Calculated properties

- hydroxylated (101) face of α-cristobalite SiO2 with 4.9 OH nm⁻² present as single silanols, band of the bend of OH bonded to Si (mixed with the Si-O stretch of OH bonded to Si; one mode per cell) at the reacting site after the step O-HfBr3* + H2S → O-HfBr2(SH)* + HBr (earlier: HfBr4 binds at O-H and loses Br as HBr), 1.6 nm² cell: GGA-PBEsol (remark: not checked against measurements; the product may have lower forms) surface-normal component of the infrared intensity per cell 35 km/mol